According to DFT-HSE06, Pd at a substitutional site in cubic diamond (C) (spin-polarized, total moment 3 μB at charge state -1 and 2 μB at charge state -2) (remark: such barriers missed their lab check, and real ones can be far lower) has a classical capture barrier from the configuration-coordinate curves (electron capture at charge -1) of 0.00 eV and a Marcus capture barrier (electron capture at charge -1) of 0.00 eV.
According to r2SCAN on r2SCAN+rVV10 geometries, a surface O atom (bonded to Hf, and to Si of the adsorbate; 0.4 Å above the adsorbate-free surface's top heavy atom) beside reacted SiH(NMe2)3 (split into C4H13N2Si (on Hf and O) and C2H6N (on Hf)) on bare monoclinic HfO2(001) (coverage 0.95 per nm²) (remark: the surface is metastable, as it has a lower form; other products may be lower) has a Bader charge of O (ground state) of -1.48 e and a Bader charge of O (with the core hole, counting its charge) of -0.85 e.